Simulation summary

Li on Mo's site in Mo3Si [Pm-3n] was studied in DFT (r2SCAN) (remark: not checked against measurements), where its solution energy of Li relative to bulk Li and bulk Mo equals 1.21 eV. the reactant complex of the gas-phase oxidative addition RhCl3 + SiHCl3 → RhH(SiCl3)Cl3 (singlet) was studied in ωB97M-V//ωB97X-D3(BJ) (remark: not checked against measurements; a ground state's spin is unsure), where its ΔH(298 K) relative to separated reactants equals -60.8 kJ mol⁻¹. the [CuF$_3$(H$_2$O)$_3$]/[CuF$_3$(H$_2$O)]⁻ + 2 H$_2$O couple in water was studied in r2SCAN-D4/SMD//B3LYP-D4 with no outer waters and a literature proton hydration energy (remark: the same calculation in ωB97M-V/SMD missed its lab check; the method's mean absolute error on like measurements is 0.26 V), where its standard half-cell reduction potential versus SHE equals 1.59 V. Ga-site Mn next to Ga-site Sc (Mn$_{Ga}$–Sc$_{Ga}$) in gallium(III) nitride (charge +1, spin 3/2, about Cs symmetry, nucleus: Ga with 4 N at 1.93 to 2.01 Å, 3.2 Å from the atom with the most spin, mean of 2 alike) was studied in hybrid DFT (HSE06) (remark: the isotropic part lacks core polarization), where its ⁶⁹Ga isotropic hyperfine coupling equals 20.2 MHz and its b(⁶⁹Ga) (axial hf term, A∥ = a + 2b) equals 0.93 MHz.